First-principles data

When a rutile-type TiO2–GeO2 superlattice with (100) interfaces (2:1 cation layers per repeat, no external stress) is calculated with HSE06 on r2SCAN+rVV10 geometries (remark: not checked against measurements), the energy with respect to 0.667 rutile TiO2 + 0.333 rutile GeO2 is 12.9 meV per formula unit.